crystal & symmetry & method & remark & result \\
\hline
rhombohedral Dy$_4$S$_3$ & R$\bar{3}$m & r²SCAN+rVV10 & 4f moments left out & net moment 0.00 μB per atom \\
Cu2InAlSe2S2 & P1 & r²SCAN & - & lattice thermal conductivity in its best direction at 300 K by the Boltzmann equation in r2SCAN 5.19 W/(m K); mean lattice thermal conductivity with one isotope of each element at 300 K by the Boltzmann equation in r2SCAN 5.01 W/(m K); share of the heat-carrying phonons' scattering that is by four-phonon collisions at 300 K by the Boltzmann equation in r2SCAN 13.3 %; free path beyond which half of the heat is carried at 300 K by the Boltzmann equation in r2SCAN 139.0 nm; lattice thermal conductivity along a at 300 K by the Boltzmann equation in r2SCAN 4.99 W/(m K); lattice thermal conductivity along b at 300 K by the Boltzmann equation in r2SCAN 4.88 W/(m K) \\